Simulation summary

r2SCAN meta-GGA gives Rb₄PoO₄ [P1̄] an average QTAIM charge of Rb of 0.82 e, an average QTAIM charge of Po of 2.02 e and an average QTAIM charge of O of -1.32 e.
r2SCAN+rVV10 gives CH₆GeI₃N₃ [P2₁/c] an average QTAIM charge of Ge of 0.74 e, an average QTAIM charge of C of 1.87 e, an average QTAIM charge of N of -1.30 e, an average QTAIM charge of H of 0.47 e and an average QTAIM charge of I of -0.50 e.
r2SCAN meta-GGA gives ZrIrPdGa [I4̄m2] an average QTAIM charge of Zr of 1.72 e, an average QTAIM charge of Ir of -1.34 e, an average QTAIM charge of Pd of -0.64 e and an average QTAIM charge of Ga of 0.26 e.
r2SCAN meta-GGA gives Ta₂WMo₃ [Cmmm] an average QTAIM charge of Ta of 0.61 e, an average QTAIM charge of W of -0.17 e and an average QTAIM charge of Mo of -0.35 e.
r2SCAN meta-GGA predicts that RhGa₂Sn [Cmcm] has an average QTAIM charge of Rh of -0.97 e, an average QTAIM charge of Ga of 0.20 e and an average QTAIM charge of Sn of 0.58 e.
r2SCAN+rVV10 gives C₅H₄Br₂CuN [P2₁/c] an average QTAIM charge of N of -1.31 e, an average QTAIM charge of H of 0.10 e, an average QTAIM charge of Cu of 0.56 e, an average QTAIM charge of C of 0.19 e and an average QTAIM charge of Br of -0.31 e.
r2SCAN meta-GGA gives PtCd [P4/mmm] an average QTAIM charge of Pt of -0.60 e and an average QTAIM charge of Cd of 0.60 e.
r2SCAN+rVV10 gives CsAs4O6Br [P6/mmm] an average QTAIM charge of Cs of 0.91 e, an average QTAIM charge of As of 1.76 e, an average QTAIM charge of O of -1.21 e and an average QTAIM charge of Br of -0.70 e.